Simulation summary

crystal, space group, system, method, mean distance to the nearest neighbour [Å], shortest distance from Ge to its first shell of neighbours [Å], longest distance from Ge to its first shell of neighbours [Å]
orthorhombic Sn₂GeSi, "Pmm2, orthorhombic", +1% axial strain along [001] at fixed cross-section, DFT-PBE, 2.595, 2.524, 2.687